{"compound": "BaSr3Ge2", "space_group": "Pmc21", "system": "holes", "method": "HSE06 with spin–orbit coupling", "peak relaxation-time-normalized power factor at 600 K [×10¹⁰ W/(m K² s)]": 13, "peak relaxation-time-normalized power factor at 900 K [×10¹⁰ W/(m K² s)]": 21}
{"compound": "Mg2IrP", "space_group": "Amm2", "method": "r2SCAN", "principal EFG component V_zz at the Ir site [×10²¹ V/m²]": -16.9, "asymmetry parameter η of the Ir EFG tensor": 0.59, "magnitude of e²qQ/h at the Ir site [MHz]": 333, "highest pure quadrupole resonance frequency of iridium [MHz]": 176}
{"compound": "triclinic KMgS2O8", "space_group": "P-1", "method": "r2SCAN shifted to the HSE06 gap", "index of refraction at 589 nm": 1.03}
{"compound": "tetragonal TiZr3O8", "space_group": "I-42m", "system": "Nb substituting for Zr (NbZr), Wyckoff position 4d (0, 0.5, 0.25), growth conditions most favorable for the defect", "method": "r2SCAN with HSE06 band edges", "remark": "further charges may be stable", "formation energy at the VBM for charge state +1 [eV]": -3.49, "formation energy at the VBM for charge state 0 [eV]": 0.61}
{"compound": "CaZrO3", "space_group": "Cmcm", "system": "holes", "method": "HSE06 with spin–orbit coupling", "peak relaxation-time-normalized power factor at room temperature [×10¹⁰ W/(m K² s)]": 28, "peak relaxation-time-normalized power factor at 600 K [×10¹⁰ W/(m K² s)]": 47, "peak relaxation-time-normalized power factor at 900 K [×10¹⁰ W/(m K² s)]": 51}
{"compound": "lead telluride (100) grown on yttrium oxyfluoride (0001)", "method": "r2SCAN+rVV10 with HSE06 band edges", "remark": "this method missed its lab check", "barrier height for electrons going from YOF to PbTe [eV]": -3.50}
{"compound": "amorphous Ge31Sb30Se25Te14", "method": "r2SCAN with HSE06's shift", "remark": "a learned potential made the glass; this method failed a lab check: Tauc gap, between like materials", "theoretical E_Tauc [eV]": 0.372}
{"compound": "SrAu2SnSe4", "space_group": "I222", "method": "HSE06 with spin–orbit coupling", "undoped b-axis Seebeck coefficient at 600 K [μV/K]": -20}
{"compound": "CeHBrCl", "space_group": "P63mc", "method": "HSE06", "theoretical E_g (1L) [eV]": 4.24}
{"compound": "RhPSe", "space_group": "P213", "system": "interstitial H", "method": "HSE06", "transition level ε(+/-) measured from the VBM [eV]": 1.19, "transition level ε(+/-) measured down from the CBM [eV]": 0.66}
{"compound": "dolomite CaMgC2O6", "system": "Co substituting for Mg (CoMg)", "method": "r2SCAN with HSE06 band edges", "transition level ε(2+/+) measured from the VBM [eV]": 0.34}
{"compound": "MnPd3Cu2", "space_group": "P-3m1", "method": "r2SCAN with spin–orbit coupling", "Mn orbital moment for magnetization along the c axis [μ_B]": 0.013, "orbital magnetic moment of manganese with spins along the a axis [μ_B]": 0.015}
{"compound": "triclinic V2ZnCaO6", "space_group": "P-1", "method": "r2SCAN", "magnetic Curie temperature [K]": 58, "mean-field critical temperature [K]": 177, "Curie-Weiss temperature θ_CW [K]": 177, "magnon band width [meV]": 175, "spin-wave stiffness constant D [meV Å²]": 64, "exchange stiffness constant A_ex [pJ/m]": 0.38}
{"compound": "monoclinic SnHgCl4", "space_group": "C2/c", "method": "r2SCAN+rVV10", "principal EFG component V_zz at the Hg site [×10²¹ V/m²]": -50.7, "asymmetry parameter η of the Hg EFG tensor": 0.11, "magnitude of e²qQ/h at the Hg site [MHz]": 474, "highest pure quadrupole resonance frequency of mercury [MHz]": 238}
{"compound": "tetragonal RuMnV4", "space_group": "P4/mmm", "method": "r2SCAN with spin–orbit coupling", "magneto-crystalline anisotropy energy density K_MCA [MJ/m³]": -0.089, "MCA energy [meV per magnetic atom]": -0.014}
{"compound": "orthorhombic Ir6MnCr5", "space_group": "Immm", "method": "r2SCAN", "principal EFG component V_zz at the Mn site [×10²¹ V/m²]": -0.80, "asymmetry parameter η of the Mn EFG tensor": 0.36, "magnitude of e²qQ/h at the Mn site [MHz]": 6.41, "highest pure quadrupole resonance frequency of manganese [MHz]": 1.88}